First-principles data

* tetragonal strontium aluminum tantalate (Sr2AlTaO6) (P4/mmm, tetragonal), initialized in form 2 of P4/mmm: r²SCAN atomic volume 12 Å^3/atom
* hexagonal Zr2Ir2SnAl (P-6m2, hexagonal): HSE03 calculated band gap 0.0 eV
* monoclinic Mg2Ge3ZnS6 (P2/m, monoclinic), at 6 GPa: r²SCAN lattice parameter a 6.302 Å, unit-cell parameter b 3.645 Å, unit-cell parameter c 8.929 Å, density ρ 4.244 g/cm³, mean NN distance 2.564 Å, shortest S–X distance (X in the first shell) 2.556 Å
* VCu3 (Pm-3m): HSE06 (remark: doubtful) formation enthalpy 0.1 eV per atom